[PBEsol on r²SCAN geometries] Nb2N (space group P-31m), Co on Nb's site, rich limits set by the pure elements or spontaneous vacancies, ignoring other compounds (remark: not checked against measurements): solution energy of Co under Nb-rich conditions, relative to bulk Co = 2.49 eV, solution energy of Co under N-rich conditions, relative to bulk Co = 0.88 eV
[DFT (r2SCAN)] Mo2N (space group I41/amd, tetragonal), Ag dopant on a Mo site (remark: not checked against measurements; the host's order may not be its lowest; the perfect host can distort, which makes this less sure; may not be converged with the cell's size): defect formation energy of dissolved Ag, chemical potentials fixed by bulk Ag and bulk Mo = 1.40 eV
[PBE0-D3(BJ) on r²SCAN+rVV10 geometries] amorphous carbon hydrogenated to 36 at.% H (model composition C96H54), one CO2 molecule, most favorable site in one cell, center to nearest glass atom 2.44 Å before insertion, shortest contact after insertion 2.48 Å for O–H (remark: not checked against measurements; the glass is a bond-switching model; for the intact gas, which may also react with the glass): E_sol (vs. free gas, < 0 if bound) = -0.37 eV
[HSE06 on r²SCAN geometries] Ni atom inserted into amorphous CaMgSi2O6, charge state 0, ground-state site in each structural model, averaged over models (remark: not checked against measurements; a learned potential made the glass): formation energy with μ_Ni set to the energy of an isolated Ni atom = -1.49 eV